Simulation summary

crystal, symmetry, case, experiment, theory, remark, work function [eV]
CdGeSe3, "R3m, #160", "sheet, layer count 3", -, optB86b-vdW, doubtful, 6.42
VCoSi (1 1 0), "F-43m, #216", film thickness 5.7 Å, -, DFT-PBE, -, 4.42
Be2GaTi3, P-3m1, "(10-10) surface, 3.7 Å film", -, DFT-r2SCAN, -, 3.64
hexagonal Na3Bi (0001), "P6_3/mmc, #194", film thickness 11.2 Å, -, DFT-PBEsol, -, 3.73
SnSi2 (1 1 0), "I4/mmm, #139", film thickness 4.7 Å, -, vdW-DF-cx, -, 4.15
Ta2NbSi6, -, "(001) film, about 13 Å thick ({0001} on the underlying hexagonal axes), with Hf for the outermost Ta", -, DFT-PBE, -, 3.52
GaTe, -, "neutral Ga monovacancy (V(Ga)) (site 3 of 3) in a sheet, cell size N_atoms = 36", -, DFT-PBEsol, -, 5.14
omega-Ti (10-10), -, film thickness 10.6 Å, Ti (P63/mmc): work function 4.3 eV (typical literature value), rev-vdW-DF2, -, 3.60
beta1-NiZn (1 1 0), -, film thickness 11.3 Å, -, DFT (LDA), -, 4.29
TaNbP2 (0 1 0), "Pc, #7", film thickness 9.4 Å, -, DFT-r2SCAN, -, 3.95
HgLi3 (1 1 0), "Fm-3m, #225", film thickness 4.6 Å, -, DFT-r2SCAN, -, 3.08
RhCo, C2/m, "(100) surface, 12.5 Å film", -, DFT-PBEsol, -, 5.18
CuCrSe2 (11-20), "R3m, #160", film thickness 7.4 Å, -, DFT-r2SCAN, -, 5.00
TiNbSi4 (1 1 0), "F222, #22", film thickness 8.3 Å, -, DFT-PBE, -, 4.29
La3Sn7 (1 0 0), "Cmmm, #65", film thickness 6.8 Å, -, DFT (LDA), -, 3.95
MoN (10-10), "P6_3/mmc, #194", film thickness 4.9 Å, MoN (phase not stated): work function 5.33 eV (capacitor top electrode material), DFT-r2SCAN, -, 4.48